We ran r²SCAN on OsCrO<sub>6</sub> (P4/mbm) (-1% biaxial strain parallel to (001)) and found that its average DOS within approximately ±0.4 eV of the Fermi level is 0.415 states/eV per atom, its strain energy is 2.707 meV/atom and its avg. in-plane stress (+ = tension) is -3.144 GPa. We ran MACE-MPA-0 (machine-learned potential) on MgCd2ZnO4 (Cm) and found that its atomic volume is 14.6 Å³/atom. When Nb<sub>2</sub>ZrBa<sub>3</sub>O<sub>9</sub> (P4/mmm) is calculated with r²SCAN, the ρ<sub>calc</sub> is 6.521 g/cc, the average nearest-neighbour interatomic distance is 2.227 Å, the unit-cell edge length a is 4.130 Å, the cell length c is 12.43 Å and the average nearest-neighbor distance at the 6-coordinate Zr site is 2.086 Å. When PdBe<sub>5</sub> (F-43m) (+0.5% biaxial strain parallel to (110)) is calculated with GGA-PBE, the calculated band gap E<sub>g</sub> is 0.00 eV. We ran rVV10 on Ge<sub>2</sub>Ga<sub>2</sub>O<sub>5</sub> (P-3m1) and found that its hole eff. mass (directional harmonic avg.) is 1.011 m₀. When MoIrK<sub>2</sub>O<sub>6</sub> (P4/mmm) is calculated with GGA-PBE, the atomic volume is 12.3 Å³/atom. We ran Stillinger-Weber (force field) on Cd6SeTe5 (P3m1) and found that its atomic volume is 32.9 Å³/atom. When AlIn<sub>5</sub>N<sub>6</sub> (R3) (-1.2% biaxial strain parallel to (0001)) is calculated with WC, the calculated E<sub>g</sub> (direct) is 0.220 eV.